DFT results

- ordered Ge0.25Si0.75 (space group Pmmn), (001) surface, H-terminated 5.5 Å slab: r2SCAN meta-GGA electron affinity (EA) 3.23 eV
- CoCrS2Br2 (space group P21/m), free-standing 2D crystal, layer number N = 1: HSE03 electron affinity (EA) 5.16 eV
- Cs2TlMnCl6 (space group Fm-3m), (110) surface, film thickness 7.5 Å: GGA-PBEsol electron affinity (EA) 5.21 eV
- CuBiO3, (001) thin film, film thickness ~13 Å, plane indexed on the ordered lattice, As replacing the outermost Bi atoms: GGA-PBEsol electron affinity (EA) 5.91 eV
- CoSb2F12 (space group P-1), sheet, 1 layer: rVV10 electron affinity (EA) 7.28 eV
- FrLuS2, (11-20) thin film, film thickness ~8 Å, plane indexed on the ordered lattice, Cs replacing the outermost Fr atoms: GGA-PBEsol electron affinity (EA) 1.90 eV
- hexagonal YH3O3 (space group P63/m), (0001) surface, film thickness 8.7 Å: HSE06 hybrid DFT electron affinity (EA) 1.07 eV
- CsBr2 (space group I4/mmm), (110) surface, film thickness 10.3 Å: HISS+SOC electron affinity (EA) 2.99 eV
- ordered In0.25Ga0.75Te0.5Se0.5 (space group Cm), free-standing 2D crystal, layer number N = 1: r2SCAN meta-GGA (remark: doubtful) electron affinity (EA) 4.32 eV
- Sr2SiO4 (strontium orthosilicate) (space group P21/m), (100) surface, film thickness 10.4 Å: HSE06 hybrid DFT electron affinity (EA) 1.78 eV
- InGa3Al2As6 (space group C2), (100) surface, film thickness 18.2 Å: GGA-PBEsol electron affinity (EA) 4.21 eV
- BaTa2O6 (barium metatantalate) (space group C2/m), (010) surface, film thickness 7.8 Å: HISS+SOC electron affinity (EA) 1.80 eV